H hopping along As(for O)-Si⁴⁺-CH2(for O) in amorphous SiO2, model B (around 25: Si-O-Si 128° and 129°) | HSE06 hybrid DFT | formation energy E_f relative to the atom in bulk crystalline Si -2.77 eV
Si(110)/SiO2 interface model B at -3.5% strain with C diffusing along NH-Si(IV)-O around site 17 (one O replaced by NH, Si-O-Si angles 136° and 130°) | HSE06 (CP2K, on a learned potential's structure) | formation energy E_f relative to the atom in bulk crystalline Si 2.81 eV
Si hopping along Si⁰-Si²⁺-NH(for O) at a Si(001)/SiO2 interface, model A (entry 19: Si-Si 2.35 Å, Si-O-Si 139°) | HSE06 hybrid DFT | formation energy E_f relative to the atom in bulk crystalline Si 4.04 eV | total-energy change for the migration step -0.680 eV | hopping barrier 1.16 eV
Si hopping along Si⁰-Si²⁺-O at a Si(110)/SiO2 interface, model H (entry 9: Si-Si 2.36 Å, Si-O-Si 122°) | HSE06 (CP2K, on relaxed structures, arrangements: 3) | formation energy E_f relative to the atom in bulk crystalline Si 2.92 eV